DFT results

Formula	System	Functional	Remark	Charge state of lowest formation energy with E_F at the silicon valence band edge [e]	Stable charge q with the Fermi energy at the bottom of the Si conduction band [e]
interstitial H near the Si₃N₄/Si(111) interface	3.3 Å into the amorphous Si3N4 from interface 1, bonded to 1 N at charge +1, bonded to 1 Si at charge -1	TASK	one site in one model; shallow levels aren't counted	1	-1
Si dangling bond with three Si back-bonds in the near-interface region of Si(001) covered by SiO₂, model 3	0.9 Å into the Si from interface 2	TASK	one site in one model; shallow levels aren't counted	0.00	-1
•Si≡Si_3 centre near the interface of Si(001)/SiO₂/Hf₀.₅Zr₀.₅O₂	0.6 Å into the Si from interface 1, the upper (001) face of Si against SiO2	TASK	one site in one model; shallow levels aren't counted	0.00	-1
interstitial H near the interface of HfO₂/SiO₂ on Si(110)	2.7 Å into the amorphous SiO2 from interface 4, the lower (110) face of Si against SiO2, bonded to 1 O at charge +1, bonded to 1 H at charge -1	HSE	one site in one model; shallow levels aren't counted; the defect moves or rebonds away from this site; its depth differs with its charge	1	-1
interstitial H near the Si₄O₅N₂/Si(001) interface	0.9 Å into the Si from interface 1, bonded to 1 N at charge +1, bonded to 1 Si at charge -1	r²SCAN	one site in one model; shallow levels aren't counted; its depth differs with its charge	1	-1
interstitial H near the Al₂O₃/Si(001) interface	0.2 Å into the Si from interface 2, the lower (001) face of Si against Al2O3, bonded to 1 O at charge +1, bonded to 1 Si at charge -1	HSE	one site in one model; shallow levels aren't counted; its depth differs with its charge	1	-1
an O vacancy with added 2 H near the interface of HfO2 on Si(001)	0.3 Å into the amorphous HfO2 from interface 1, the upper (001) face of Si against HfO2	r²SCAN	one site in one model; shallow levels aren't counted; the passivant doesn't stay bonded at the defect; its depth differs with its charge	2	0.00